| formula | symmetry | system | method | remark | result | expt. |
|---|---|---|---|---|---|---|
| Ba2SrTaO6 | #14 | - | DFT-r2SCAN | - | DOS within ~0.4 eV of E_F 0.981 states/eV per atom | - |
| MoPt2 | C2/m | - | PBEsol+DMFT | - | maximum PM-phase persistent d-shell moment 0.129 μB; max. d-shell μ_inst 1.787 μB; quasiparticle mass enhancement factor m*/m_b 1.081 | - |
| MgPtPd4(100) surface | #65 | 7.8 Å film | HISS | doubtful: it includes the strain energy of another functional's geometry | specific surface energy 1.54 J/m2 | - |
| NbRu5Al4(101) surface | #123 | 8.9 Å film | DFT-r2SCAN | - | work function φ 4.02 eV | - |
| SrRuGe3(10-10) surface | #194 | 10.6 Å film | r2SCAN+rVV10 | - | computed VBM–CBM gap 0.00 eV | - |
| ordered Cd0.2Zn0.8S0.2Se0.8 | #119 | neutral Zn vacancy (next to 4 Se), 30-atom cell, from the pure elements | DFT-r2SCAN | - | formation enthalpy 3.84 eV | - |
| ordered Ge0.8Si0.2 | #12 | neutral Ge on the Si site, 30-atom cell | HSE06@PBE | - | computed largest gap near E_F 0.913 eV; computed E_gap (HOMO-LUMO) 0.913 eV | undoped Ge0.8Si0.2 (alloy, Fd-3m): band gap 0.86 eV (single crystal) |
| Sc2InS | - | (11-20)-oriented film, about 9 Å thick (on the ordered crystal's own axes) | DFT-PBEsol | - | DOS within ~0.2 eV of E_F 0.776 states/eV per atom | - |
| Y4BiTe3 | #65 | - | DFT-r2SCAN | - | D_calc 6.583 g/cc; average nearest-neighbor distance ⟨d_NN⟩ 3.101 Å; a-axis lattice constant 8.775 Å; cell parameter along the b axis 12.41 Å; c-axis lattice parameter 4.387 Å; mean Y–neighbor distance (6 nearest neighbors) 3.103 Å | - |
| MnPd4 | I4/m | (110) surface, 4.3 Å film | DFT-r2SCAN | not the ground state | average nearest-neighbor distance ⟨d_NN⟩ 2.651 Å; film thickness t from the outermost nuclear positions 3.116 Å; min. internuclear distance 2.649 Å | - |
| Fr2TlAlF6 | #225 | - | DFT-PBEsol | - | average electron effective mass 1.08 mₑ | - |
| ZrSn3S5BrTe2 | #8 | far pair | DFT-r2SCAN | - | DOS within ~0.4 eV of E_F 0.253 states/eV per atom; pair association energy (negative favors association) -0.047 eV | - |